When Al2 In1 Sb3 in P3m1, No. 156 (P = 3 GPa) is calculated with DFT (PBEsol) (remark: without LO-TO splitting), the top zone-centre optical mode is 336 1/cm.
We ran MACE-MPA-0 (machine-learned potential) on IrNiGeSi in Pm (remark: without LO-TO splitting) and found that its top zone-centre optical mode is 387 1/cm.